{"formula": "SnCdSSe", "sg": "Pm, No. 6", "case": "-3% biaxial strain in the (001) plane", "xc": "rev-vdW-DF2", "a-axis lattice constant [Å]": 4.014, "length of lattice vector b [Å]": 3.990, "c-axis length [Å]": 11.54, "density [g/cc]": 6.148, "average nearest-neighbor distance ⟨dNN⟩ [Å]": 2.789, "min. S–1NN distance [Å]": 2.784}
{"formula": "fcc hafnium", "xc": "LAK", "DOS within ~0.2 eV of EF [states/eV per atom]": 1.209, "average vF [10⁵ m/s]": 4.500, "Hill shear modulus [GPa]": 57.49, "Hill-averaged Young's modulus [GPa]": 146.4, "elastic tensor component C11 [GPa]": 143.1, "elastic tensor component C12 [GPa]": 89.86, "experimental value": "Hf (P63/mmc): shear modulus 55.8 GPa (polycrystal, 293 K); Hf (hcp, P63/mmc): Young's modulus 141 GPa"}